Calculated properties

1. thermally activated ALD of MoSi2 on the silicon-terminated (10-11) plane of its hexagonal form, dosing Mo(C6H6)2 and then Si3H8, doses: 10 Pa for 2 s then 100 Pa for 10 s, with 5 s purges: a mean-field microkinetic model on r²SCAN+rVV10//rev-vdW-DF2 (worse than guessing on published processes) (remark: this model missed its lab check; the model has no sink for the precursor's carbon, so any that stays limits growth; no growth of MoSi2, with solid SiC favoured; that may be false, as this functional puts deposition too far uphill) net growth per cycle (GPC) of Mo at 400 °C 0.00 atoms/nm², net growth per cycle (GPC) of Si at 400 °C 0.00 atoms/nm²